rMS-RPBEl predicts that NaAu3VTe4 (P-43m) has a DOS within ~0.2 eV of E_F of 0.327 states/eV per atom, a near-E_F spin polarization of 87.67 % and a largest on-site spin moment of 1.478 Bohr magnetons.
SCAN gives Hf2Co6B (Fm-3m) (-1.5% biaxial strain in the (001) plane) a DOS within ~0.2 eV of E_F of 0.259 states/eV per atom, a near-E_F spin polarization of -84.00 % and a largest on-site spin moment of 0.730 Bohr magnetons.